First-principles data

BaAg2GeS4 (I-42m) by r2SCAN+rVV10 -> formation energy -0.9 eV atom⁻¹
sodium thallium fluoride (Na₃TlF₆) (#14) by r2SCAN+rVV10 -> formation energy -2.6 eV atom⁻¹
Ag (silver) (#8), spin polarisation off by r2SCAN+rVV10 -> formation energy 0.1 eV atom⁻¹
La2UO6 (Cc) by r2SCAN -> formation energy -3.6 eV atom⁻¹
NaSrWReO₈ (#82) by r2SCAN -> formation energy -2.4 eV atom⁻¹
Ti3Mn2Si3 (P63/mcm) by r2SCAN -> formation energy -0.7 eV atom⁻¹
yttrium scandium titanium germanide (Y₂ScTiGe₂) (#63) by r2SCAN -> formation energy -0.8 eV atom⁻¹
strontium scandium hafnium nitride (SrScHf₂N₄) (#74) by r2SCAN -> formation energy -1.7 eV atom⁻¹